We ran SCAN+rVV10 on ordered Ag3PTe0.5S3.5 (Pm) (remark: doubtful: it includes the strain energy of another functional's geometry) and found that its energy of mixing ΔE_mix (reference states: Ag3PS4 and Ag3PTe4, both in space group Pmn21) is 15.29 meV/atom. When ordered Ag3PTe3.5S0.5 (Pm) is calculated with PBEsol+D3 (remark: doubtful: it includes the strain energy of another functional's geometry), the energy of mixing ΔE_mix (reference states: Ag3PS4 and Ag3PTe4, both in space group Pmn21) is 7.590 meV/atom.